First-principles data

Task: estimate the r2SCAN + spin-orbit coupling result for orthorhombic BaSnS3 (No. 62) (remark: The undoped crystal's own electrons and holes change the coefficient by 10 μV/K or more up to 10¹⁸ per cm³ at 900 K, and the second set's often at heavier doping and lower temperature too. Those values hang on the gap, and on giving electrons and holes the same relaxation time. r2SCAN usually makes a gap too narrow. HSE06 gives these bands a gap of 1.68 eV).
Answer: undoped electrical conductivity over relaxation time along the a axis at 600 K 0.00014 ×10¹⁸ per Ω m s, undoped electrical conductivity over relaxation time along the a axis at 900 K 0.0094 ×10¹⁸ per Ω m s, intrinsic σ/τ along b at 600 K 0.00026 ×10¹⁸ per Ω m s, intrinsic σ/τ along b at 900 K 0.019 ×10¹⁸ per Ω m s, ratio of c-axis electrical conductivity to relaxation time at 600 K without doping 2.8e-05 ×10¹⁸ per Ω m s and ratio of c-axis electrical conductivity to relaxation time at 900 K without doping 0.0019 ×10¹⁸ per Ω m s

Task: estimate the HSE06 + spin-orbit coupling result for Ag5(AsO4)F2 (Amm2).
Answer: undoped electrical conductivity over relaxation time along the a axis at 600 K 0.00019 ×10¹⁸ per Ω m s, undoped electrical conductivity over relaxation time along the a axis at 900 K 0.013 ×10¹⁸ per Ω m s, intrinsic σ/τ along b at 600 K 9.9e-05 ×10¹⁸ per Ω m s, intrinsic σ/τ along b at 900 K 0.0068 ×10¹⁸ per Ω m s, ratio of c-axis electrical conductivity to relaxation time at 600 K without doping 0.00013 ×10¹⁸ per Ω m s and ratio of c-axis electrical conductivity to relaxation time at 900 K without doping 0.0086 ×10¹⁸ per Ω m s

Task: estimate the r2SCAN + spin-orbit coupling result for Mg3Hf2TiN6 (C2/m) (remark: The undoped crystal's own electrons and holes change the coefficient by 10 μV/K or more up to 10¹⁸ per cm³ at 900 K, and the second set's often at heavier doping and lower temperature too. Those values hang on the gap, and on giving electrons and holes the same relaxation time. r2SCAN usually makes a gap too narrow. HSE06 gives these bands a gap of 1.73 eV).
Answer: intrinsic conductivity normalised by the relaxation time τ at 600 K 0.00022 ×10¹⁸ per Ω m s and intrinsic conductivity normalised by the relaxation time τ at 900 K 0.015 ×10¹⁸ per Ω m s

Task: estimate the r2SCAN + spin-orbit coupling result for NaPdPS4 (I4/mcm) (remark: The undoped crystal's own electrons and holes change the coefficient by 10 μV/K or more up to 10¹⁸ per cm³ at 900 K, and the second set's often at heavier doping and lower temperature too. Those values hang on the gap, and on giving electrons and holes the same relaxation time. r2SCAN usually makes a gap too narrow. HSE06 gives these bands a gap of 2.25 eV).
Answer: intrinsic conductivity normalised by the relaxation time τ at 900 K 0.0027 ×10¹⁸ per Ω m s